crystal & system & theory & remark & result \\
\hline
Ru cluster of 6 atoms on the hydroxylated α-Al₂O₃(0001) surface, with 15.3 bridging OH per nm² & best structure from the search, no reaction with the substrate & r2SCAN+rVV10 & this method missed its lab check & energy per atom relative to the bulk metal 2.96 eV; binding energy per atom against free atoms (positive if bound) 3.71 eV; energy to split into adsorbed clusters of 4 and 2 atoms 5.13 eV; energy to split into adsorbed clusters of 3 and 3 atoms 5.28 eV \\
a 3-atom Co cluster on bare monoclinic HfO2(-111) & lowest form found, unreacted with the surface & r2SCAN+rVV10 & this method missed its lab check; the reference is hcp Co, though this method puts fcc lower & energy per atom relative to the bulk metal 1.91 eV \\
a 6-atom Pd cluster on Si(111), with one CH3 on each top Si atom & lowest form found, unreacted with the surface & PBEsol & the same calculation in r2SCAN+rVV10 missed its lab check; may include a change of the surface itself; an atom lies within the surface; rests on an intact structure that is metastable against reacting with the surface & energy per atom relative to the bulk metal 1.80 eV; binding energy per atom against free atoms (positive if bound) 2.64 eV; energy to split into adsorbed clusters of 3 and 3 atoms 2.72 eV \\
5-atom Rh nanocluster on the (101) face of α-cristobalite SiO₂ carrying 2.4 Me3SiO groups/nm² and 2.4 OH groups/nm² & best structure from the search, no reaction with the substrate & r2SCAN+rVV10 & this method missed its lab check; may include a change of the surface itself; an atom lies within the surface; rests on an intact structure that is metastable against reacting with the surface & energy per atom relative to the bulk metal 2.69 eV; binding energy per atom against free atoms (positive if bound) 3.09 eV; energy to split into adsorbed clusters of 3 and 2 atoms 3.22 eV \\
a 4-atom W cluster on bare α-MoO3(010) & lowest form found, unreacted with the surface & PBEsol & the same calculation in r2SCAN+rVV10 missed its lab check; an atom lies within the surface; a larger cell may hold a lower, longer shape; rests on an intact structure that is metastable against reacting with the surface & energy per atom relative to the bulk metal 1.31 eV; binding energy per atom against free atoms (positive if bound) 7.84 eV; energy to split into adsorbed clusters of 2 and 2 atoms -0.18 eV \\
palladium cluster containing 5 atoms, supported on ruthenium(0001) & best structure from the search, no reaction with the substrate & r2SCAN+rVV10 & this method missed its lab check; this method wrongly makes the bulk metal magnetic & energy per atom relative to the bulk metal 0.02 eV \\
palladium cluster containing 6 atoms, supported on tantalum(110) & best structure from the search, no reaction with the substrate & RPBE & the same calculation in r2SCAN+rVV10 missed its lab check; this method wrongly makes the bulk metal magnetic & energy per atom relative to the bulk metal -1.19 eV \\
a 4-atom Mo cluster on monolayer 1T-PtSe2 & lowest form found, unreacted with the surface & PBEsol & the same calculation in r2SCAN+rVV10 missed its lab check; rests on an intact structure that is metastable against reacting with the surface; the heaped form may be barely stable, or a saddle & energy per atom relative to the bulk metal 2.88 eV; binding energy per atom against free atoms (positive if bound) 4.24 eV; energy to split into adsorbed clusters of 2 and 2 atoms 3.36 eV \\